| Crystal | Space group | Case | Functional | Remark | Net spin moment of the cell [μB] | Largest spin moment on one atom [μB] |
|---|---|---|---|---|---|---|
| KNa2LaCl6 | R3 | neutral vacant Cl site (site 2 of 2), 30-atom simulation cell | DFT (LDA) | doubtful: the moment doesn't fit the electron count, so bands are partly filled on this k-mesh | 0.783 | 0.458 |
| Cu2MnZrS4 | Fmm2 | Cd substituting for Cu, 1 in 8 | DFT (PBEsol) | - | 1 | 3.902 |
| Ni2Mo3O8 | P6_3mc | neutral vacant Mo site, 26-atom simulation cell | DFT (PBEsol) | doubtful: the moment doesn't fit the electron count, so bands are partly filled on this k-mesh | 6.15 | 1.368 |
| RbCdIrCl6 | P312 | neutral F interstitial, 27-atom cell | N12 | - | 1 | 0.260 |
| Zn2HfO4 | Imma | neutral Hf vacancy, 28-atom cell | DFT (PBEsol) | - | 3.993 | 0.457 |
| stannite Cu2ZnSiTe4 | I-42m | As substituting for Zn, 1 in 4 | r2SCAN+rVV10 | doubtful | 0.111 | 0.039 |
| SrPbTi2O6 | P-1 | neutral vacant Ti site (site 1 of 2), 40-atom simulation cell | r2SCAN+rVV10 | - | 2 | 0.886 |
| Lu2Si2O7 | P21/m | N substituting for O (site 5 of 5), 1 in 28 | DFT (PBEsol) | - | 1 | 0.551 |
| KH3Cu2S2O10 | C2/m | Li substitutional on Cu, 1 out of 4 | WC | doubtful: the moment doesn't fit the electron count, so bands are partly filled on this k-mesh | 3.613 | 0.737 |
| LiInP2O7 | P21 | Mg substituting for Li, 1 in 6 | optB88-vdW | - | 1 | 0.435 |
| Cs2KIrBr6 | Fm-3m | Pd substituting for Ir, 1 in 4 | TASK | - | 1.001 | 0.545 |
| Cu2SiO3 | Cmc21 | Ga substituting for Si, 1 in 6 | r2SCAN+D3(BJ)-ATM | - | 1 | 0.115 |